Calculated properties

At the PBEsol ΔSCF on r²SCAN+rVV10 geometries level, an S atom (bonded to 2 H, and to Ge of the surface) of intact adsorbed H2S on Ge(100)-p(2×2) (clean, buckled dimers) (θ = 0.78 nm⁻²) (remark: not checked against measurements; less sure, as electrons probably drifted into a level that the hole pulls down) shows an EB(S 2p3/2) − EB(S 2p3/2 of S bonded to 2 H in gas-phase H2S) of -1.15 eV.
According to r²SCAN+rVV10, a surface Rh atom (bonded to 9 Rh, and to Cl of the adsorbate; level with the adsorbate-free surface's top heavy atom; one of 5 alike) beside reacted GaCl3 (split into ClGa (on Rh) and 2 × Cl (on Rh)) on bare Rh(111) surface (θ = 1.01 nm⁻²) (remark: other products may be lower) has a smallest bonded Rh–Rh distance of 2.62 Å, a maximum Rh–Rh bond length of 2.77 Å and a surface–adsorbate Rh–Cl bond length of 2.42 Å.
According to r²SCAN+rVV10, the etch step *TaBr + *Br → TaBr2(g) (the Ta is an adatom, and takes Br from the terrace) on Ta(110) with 0.8×10¹⁴ Br/cm² on its terrace (surface unit cell of 1.23 nm²) (remark: not checked against measurements; the open-shell product is less sure) has an Ea,overall (largest rise from any state to a later one, incl. desorption) of 6.53 eV.
At the PBEsol on HSE06 geometries level, a nearest-neighbor Li_Zn–F_i pair in indium gallium zinc oxide in P2/m, no. 10 (Ga and Zn arranged in rows, defect charge -1, total spin 1/2, approximate point group C1) shows a net unpaired spin on all fluorine atoms combined of 0.08 electrons, a net unpaired spin on all gallium atoms combined of -0.01 electrons, a net unpaired spin on all indium atoms combined of 0.00 electrons, a net unpaired spin on all lithium atoms combined of 0.00 electrons, a net unpaired spin on all oxygen atoms combined of 0.89 electrons and a net unpaired spin on all zinc atoms combined of 0.04 electrons.
At the RPBE level, migration of the sulfur interstitial in nickel in Fm-3m, no. 225 (FM spin configuration) (remark: not checked against measurements) shows an Em (3D diffusion, without ZPE) of 1.09 eV and a migration energy for three-dimensional diffusion including zero-point energy of 1.07 eV.
At the r²SCAN+rVV10 level, the reaction Si-O + H2 → Si-H + H-O of one molecule with one Si-O bond in BSG (Si30B8O72, B:Si = 4:15) (at one 1.63 Å bond picked for a low transition state and for a low product, with the attacked Si bonded to 4 O, and the leaving O to 1 B and 1 Si at an angle of 137° to the bond, with the molecule beside it, before it reacts) (remark: the glass is a bond-switching model) shows a Si···O separation of the attacked centre and the leaving atom of 1.63 Å, a Si–H attack distance (target atom to the attacking atom of the molecule) of 3.02 Å, a H(attacking)–H(transferred) distance of 0.74 Å and an O(leaving)–H(transferred) distance of 2.52 Å.
At the rev-vdW-DF2 level, the elementary step Al(CH3)3* → Al(CH3)2* + CH3* on Ru(10-15) at an Al precoverage of 5.9 nm⁻² (1.35 nm² surface supercell) (remark: this method missed its lab check on clean surfaces' barriers; no saddle, as the path falls straight to the products; further bonds break past the saddle) shows a maximum energy along the proposed reaction path, relative to the gas-phase reactant of -1.79 eV.
According to r2SCAN meta-GGA, an α-In2Se3-type monolayer of In2S2Se (S-In-Se-In-S from the bottom) (uniform polarization reversal at fixed lattice) (remark: not checked against measurements) has a switching barrier of 27.53 meV per 5-atom cell.
At the HSE06 hybrid DFT level, the point defect Na_i in m-hafnium(IV) oxide (remark: a lower state may be missing; the carriers may be the host's own; the host's gap may be too narrow; this method missed its lab check) shows an Ec − ε(0/+) of 0.29 eV.
At the r²SCAN molecular dynamics level, the recoil ejection of H from the surface of Si(100)-(2×1), with one H on each dimer atom (kick 50° from the outward normal at a random open azimuth to the H atom, which has 1 H-Si bond to the surface and is outermost, 1.18 nm² cell at 0 K, one trajectory after a recoil of 4.711 eV) shows a site-projected magnetic moment of the H (atomic spheres) at 3.23 fs of 0.00 Bohr magnetons, a site-projected magnetic moment of the H (atomic spheres) at 8.68 fs of 0.33 Bohr magnetons, a site-projected magnetic moment of the H (atomic spheres) at 17.24 fs of 0.36 Bohr magnetons, a site-projected magnetic moment of the H (atomic spheres) at 28.52 fs of 0.38 Bohr magnetons, a site-projected magnetic moment of the H (atomic spheres) at 41.24 fs of 0.38 Bohr magnetons and a site-projected magnetic moment of the H (atomic spheres) at 55.23 fs of 0.38 Bohr magnetons.
At the RPBE//rev-vdW-DF2 level, the reaction MoF5* + H* → MoF4* + HF* on Mo/Si-terminated tetragonal MoSi2(110) shows an ETS − EIS, with the reactants adsorbed separately as the initial state of 1.57 eV.
According to LAK on r²SCAN geometries, a Zn atom (bonded to 4 O; 3.78 Å from the defect) at an O vacancy (charge 0; the missing O was bonded to 3 In and 2 Zn; nearest metals Zn at 1.6 Å, In at 1.9 Å, In at 2.4 Å, Zn at 2.4 Å and In at 2.7 Å) in amorphous In-Zn-O with In:Zn = 1:2 (remark: such values missed their lab check; a learned potential made the glass; includes a lasting rearrangement of the glass) has a ⁶⁷Zn quadrupole coupling constant (C_Q) of -14.0 MHz.
According to PBEsol ΔSCF on r²SCAN+rVV10 geometries, a surface As atom (bonded to Ga and 2 In, and to Si of the adsorbate; 0.5 Å below the adsorbate-free surface's top heavy atom) beside reacted Si2Cl6 (split into Cl5Si2 (on As) and Cl (on Ga)) on clean In0.5Ga0.5As(110) (θ = 0.69 nm⁻²) (remark: its lab check passed, but had no case like this; the alloy is an ordered stand-in; its calibration, in a metal, may not carry over; other products may be lower) has an As 3d5/2 binding energy (referenced to the vacuum level of the adsorbate-free surface, calibrated to one measured line) of 45.98 eV.
At the HSE06 hybrid DFT level, a nearest-neighbor N_O–N_O pair in anatase titanium(IV) oxide in I4_1/amd, no. 141 (charge -1, spin 1/2, about C1 symmetry, nucleus: O with 3 Ti at 1.92 to 2.00 Å, 2.75 Å from the atom with the most spin) (remark: this charge is never the stable one) shows an isotropic ¹⁷O hyperfine constant A_iso of -9.24 MHz, an anisotropic ¹⁷O hyperfine coupling constant b (A∥ = a + 2b) of -5.80 MHz, an e²qQ/h for ¹⁷O of -1.02 MHz, an EFG asymmetry parameter η of 0.65, a Voronoi spin population of the atom of 0.034 electrons and an integrated s spin density inside the atomic PAW sphere of 0.001 electrons.
According to G0W0@ωB97X-D3(BJ)//ωB97X-D3(BJ), gaseous CHF2CHF2 (name: 1,1,2,2-tetrafluoroethane) (remark: not checked against measurements) has a vertical ionization energy from occupied level 16 (counted from the HOMO, degenerate levels as one) of 40.1 eV.
According to r²SCAN-D4//ωB97X-D3(BJ), the gas-phase dissociative ionization e⁻ + NiCl2(tmeda) → NiCl2⁺ + tmeda + 2 e⁻ (tmeda: tetramethylethylenediamine) (remark: not checked against measurements; a ground state's spin is unsure) has a thermochemical onset at 0 K of 13.66 eV.